First-principles data

formula & symmetry & system & theory & remark & EA [eV] \\
\hline
cesium calcium bromide CsCaBr3 & No. 63 & (100)-oriented surface, 6.4 Å thick film & DFT (PBEsol) & - & 1.62 \\
ordered Sn0.5Ge0.5Se & No. 11 & free-standing 2D crystal, 2 layers thick & TM & - & 3.56 \\
rubidium palladium iodide Rb2PdI6 & No. 87 & (101)-oriented surface, 12.7 Å thick film & mTASK & - & 4.82 \\
(010)-oriented Ga2CuAsSe2 surface & No. 36 & 6.8 Å thick film & vdW-DF & - & 4.02 \\
InNbO3 & R-3 & sheet, 4 layers & rVV10 & - & 3.38 \\
Cd4ZnTe5 & Cm & (010) surface, 6.8 Å film & HSE06 hybrid DFT & - & 3.43 \\
(11-20)-oriented Al5PAsSb3 surface & No. 160 & 8.4 Å thick film & mTASK & - & 3.58 \\
KNCO & R3m & (11-20) surface, 10.4 Å film & r²SCAN+rVV10 & - & 0.94 \\
ScSbSe2Te & - & neutral Se vacancy (next to 2 Sb and 1 Sc) in a sheet, 30-atom cell & HSE06 hybrid DFT & doubtful & 4.10 \\
(100)-oriented TiRb2Cl4Br2 surface & No. 139 & 3.6 Å thick film & r2SCAN meta-GGA & - & 4.65 \\
TiHf3S6Se2 & No. 8 & free-standing 2D crystal, 1L & HSE06+D3 & - & 5.18 \\
yttrium tungsten nitride YWN3 & No. 26 & (010)-oriented surface, 11.8 Å thick film & HISS & - & 3.27 \\